## Co (Fm-3m, cubic), close-packed ledge of type A, with a fourfold microfacet, on (111)-oriented surfaces, non-reconstructed (557) vicinal slab, 1 ML step height, 12.0 Å terrace width
PBEsol results
remark: such dipoles came out smaller than the few measured ones
step dipole moment per period (positive if it lowers the work function): 0.227 D

## MoSi2, step edge parallel to [1-10] between (110) terraces, C11b-type, bulk-terminated one-layer-high step, vicinal (3 3 -2), terrace width 11.7 Å, next-to-most-stable edge termination in PBEsol at mid-range chemical potentials, lowest-CN atom Si (CN = 5), stoichiometric
r2SCAN+rVV10 on rescaled PBEsol geometries results
remark: such dipoles came out smaller than the few measured ones
step dipole moment per period (positive if it lowers the work function): -0.317 D

## NTi (Fm-3m, cubic), open-type step running in the [11-2] direction on the (111) facet with titanium termination, monolayer-high unreconstructed step from the (153) vicinal surface, terrace width 4.5 Å, second most stable edge termination in PBEsol for μ midway between the elemental limits, lowest-coordinated edge atom Ti (CN 2), stoichiometric
r2SCAN+rVV10 on rescaled PBEsol geometries results
remark: run without spin, though a magnetic state lies lower; such dipoles came out smaller than the few measured ones
step dipole moment per period (positive if it lowers the work function): 0.999 D